DFT results

1. half-Heusler LiMgP, (110) slab: r2SCAN+rVV10 surface energy 0.95 J/m2
2. Te4 Zr5 (space group I4/m), (110) slab: r²SCAN surface energy 0.49 J/m2
3. wurtzite MgSe (space group P6$_3$mc), (21$\bar{3}$0) slab: r²SCAN surface energy 0.52 J/m2
4. Cu1 Fe2 Ga1 Te4 (space group I$\bar{4}$2m), (213) slab: r2SCAN+rVV10 surface energy 0.55 J/m2
5. KIrSe2 (space group P-3m1), (10-12) surface: r²SCAN surface energy 0.58 J/m2
6. CaCo2GeN (space group Cmcm), (110) surface: r²SCAN surface energy 1.51 J/m2
7. SrAlH5 (space group Pbcm), (001) surface: r²SCAN surface energy 0.48 J/m2
8. As7 Cu9 La2 Mn3 (space group P$\bar{6}$), (10$\bar{1}$1) slab: r²SCAN (remark: perhaps lowered by a distortion) surface energy 0.84 J/m2
9. Cl5 Pa1 (space group C2/c), (001) slab: r2SCAN+rVV10 surface energy 0.17 J/m2
10. F2 Mn1 (space group Pbcn), (001) slab: r2SCAN+U surface energy 0.65 J/m2
11. olivine-type Cd2GeO4 (space group Pnma), (121) surface: r2SCAN+rVV10 (remark: perhaps lowered by a distortion) surface energy 1.13 J/m2
12. O3 Se1 Sr1 (space group P2$_1$/m), (11$\bar{2}$) slab: r²SCAN surface energy 0.42 J/m2
13. Al2 Ir1 O6 (space group Pnnm), (100) slab: r²SCAN surface energy 0.97 J/m2
14. Hf2Ta2C3 (space group C2/m), (101) surface: r²SCAN surface energy 2.33 J/m2